Formula  Case  Method  Remark  Change in ionization potential relative to the bare film (from the bulk VBM, averaged over both surfaces) [eV]
a free-standing (010) film of 6 cation layers cut from monoclinic (P21/c) ZrO2  with 1 H2O taken up on each face per 27 Å² cell  one-shot HSE06 on r2SCAN+rVV10 orbitals and geometries  not checked against measurements; sensitive to the arrangement of H  -1.11